First-principles data

Crystal & Case & Method & Remark & Result \\
\hline
substitutional B on the C site with added H near the SiO$_2$/4H-SiC{0001} interface & in the 4H-SiC, 6.4 Å away from interface 1 with SiO$_2$, Si face (0001) & HISS & one site in one model; the passivant doesn't stay bonded at the defect; not checked against measurements & binding energy relative to an isolated H atom with the Fermi level at the conduction band minimum of 4H-SiC (positive = bound) 0.92 eV \\
C_O with added H near the a-SiO$_2$/a-InGaZnO$_4$ interface & distance from interface 2 into the amorphous InGaZnO$_4$: 2.5 Å & DFT-r2SCAN & one site in one model; includes a wider rearrangement of the stack; an unsure charge correction; the passivant doesn't stay bonded at the defect; not checked against measurements & H binding energy with E$_F$ at the valence band edge of a-InGaZnO$_4$ (free-atom reference, positive = bound) 5.16 eV; energy released on binding a free H atom, with the Fermi level at mid-gap of amorphous InGaZnO$_4$ 4.41 eV \\
missing As atom with added H near the Al$_2$O$_3$-on-In-terminated-InAs(001) interface & distance into InAs from interface 1: 2.0 Å (upper cation-terminated (001) face of InAs, Al$_2$O$_3$ overlayer) & DFT-r2SCAN & one site in one model; includes a wider rearrangement of the stack; the defect moves or rebonds away from this site; its depth differs with its charge; not checked against measurements & H binding energy at fixed charge state q = +2 (free-atom reference, positive = bound) 1.89 eV; H binding energy at fixed charge state q = 0 (free-atom reference, positive = bound) 2.07 eV; H binding energy at fixed charge state q = -1 (free-atom reference, positive = bound) 1.85 eV \\
Ge on Ga's site with added H near the interface of Si3N4 on the polar faces of GaN & 3.2 Å into the GaN from interface 1, the Ga face, (0001), of GaN against Si3N4 & HISS & one site in one model; the passivant doesn't stay bonded at the defect; its depth differs with its charge; not checked against measurements & H binding energy at fixed charge state q = +1 (free-atom reference, positive = bound) 0.69 eV \\